First-principles data

## free-standing (101) slab of tetragonal (P42/nmc) Hf0.5Zr0.5O2 with 3 cation layers, Miller indices referred to a 3.6 × 3.6 × 5.2 Å cell, alternating Hf and Zr planes, 4 O each replaced by 2 F per surface per 45 Å² cell
r2SCAN+rVV10 results
remark: not checked against measurements; the film left that phase as it relaxed, and what it became depends on the search; the phase may yet survive in DFT; the k-mesh can miss a band edge
surface ionization potential on the side where the vacuum level lies higher: 9.43 eV
E_vac − E_VBM at the surface with the lower E_vac: 8.53 eV
higher-vacuum-level-side electron affinity: 4.87 eV
electron affinity Eea of the termination with the lower vacuum energy: 3.97 eV
calculated band-gap energy (counting any surface states): 4.6 eV

## unsupported (010) nanosheet comprising 6 cationic layers of orthorhombic Pca21-HfO2, polarization along c, HCl adsorbed on both sides, 1 per side per 26 Å² surface cell
one-shot HSE06 on r2SCAN+rVV10 orbitals and geometries results
remark: not checked against measurements; sensitive to the arrangement of H; the k-mesh can miss a band edge
ionisation energy (mean of both faces): 8.88 eV
mean of the top- and bottom-surface EAs: 3.14 eV
calculated band-gap energy (counting any surface states): 5.8 eV